DFT results

According to r²SCAN+rVV10, Si₂Cl₆ on the clean Ta-terminated (0001) surface of θ-TaN (intact molecule, surface coverage 1.12 nm^-2) (remark: the surface is metastable, as it has a lower form; at best metastable, as a reacted form is lower in r2SCAN+rVV10) has a closest bonding distance of adsorbate Cl to surface Ta of 2.70 Å, a largest Δr(Si–Cl) upon adsorption of 0.035 Å and a largest Si-Si bond length change upon adsorption of 0.002 Å.